Calculated properties

Crystal; Symmetry; Case; Theory; Remark; Result
FeSiB (010) surface; C2/m, monoclinic; top layer FeSiB, then FeSiB; DFT-r2SCAN; -; work function 4.83 eV
Hf3Zr3GaSb2; P-62m; (11-20) surface, ending in 2 Hf over GaSb2 and, on the other side, ending in Hf over 2 Zr; DFT-r2SCAN; -; "mean surface excess energy per unit area 1.80 J/m²; directionally averaged mean tensile surface stress f 1.0 N/m"
Mg₃BO₃F₃; P6₃/m, hexagonal; O monovacancy; r2SCAN with HSE06 band edges; further charges may be stable; "ZPL position for hole capture by a center of charge 0 3.95 eV; lattice reorganization energy λ (h⁺ capture, initial q = 0) 1.87 eV; average phonon energy ⟨ħω⟩ for hole trapping at a defect of charge 0 85 meV; lower bound on the electron–phonon coupling strength (Huang–Rhys S) for hole capture at defect charge 0 21.9; classical barrier for nonradiative hole capture in charge state 0 0.58 eV; peak emission energy Eem for hole capture at charge 0 (if radiative) 2.08 eV"
monoclinic gallia; -; O self-interstitial complexed with a S substitutional on O; DFT-HSE06; -; "metastable (+1/0) thermodynamic transition level above the valence band edge 1.94 eV; metastable (+1/0) thermodynamic transition level below the conduction band edge 2.24 eV; metastable (-1/-2) thermodynamic transition level above the valence band edge 3.10 eV; metastable (-1/-2) thermodynamic transition level below the conduction band edge 1.08 eV"
MgAs₂; I4₁22, tetragonal; O substitutional on As, at the chemical potential limit most favorable to the defect; r2SCAN with HSE06 band edges; -; formation energy for EF in the middle of the band gap 3.68 eV
TbLiSe₂; R3̄m, rhombohedral; Sm substitutional on Tb, at the chemical potential limit most favorable to the defect; r2SCAN with HSE06 band edges; -; formation energy for EF in the middle of the band gap 0.04 eV
ZnH₂Se₂O₈ (011) surface; P2₁/c, monoclinic; top layer O (out of H₂O), then O, Se, 2 H (out of H₂O) and 2 O, from the bulk band edges; DFT-HSE06; -; ionization potential 9.89 eV
YNiO₃ (yttrium nickelate); Pnma, orthorhombic; (100) slab, top layer 2 O, then Y; DFT-r2SCAN; -; isotropic surface stress f (tensile positive) 1.3 N/m
wurtz-stannite GaCd₂AgSe₄ (100) surface; Pmn2₁, orthorhombic; top layer Se, then 2 Cd, from the bulk band edges; DFT-HSE06; -; ionization potential 6.15 eV
Rh₂SrB₂ (010) surface; Fddd, orthorhombic; top layer B, then SrRh₂; DFT-r2SCAN; -; work function 3.83 eV
Ga2VMoO6; C2/c; (100) surface, ending in Ga over O, from the bulk band edges; r2SCAN+U; -; EA 4.21 eV
ZnTe; F-43m; In on Zn's site, in the growth that favours it most; r2SCAN+rVV10 with HSE06 band edges; further charges may be stable; "charge-state +1 formation energy (EF at the VB maximum) -0.60 eV; charge-state -1 formation energy (EF at the VB maximum) 3.13 eV"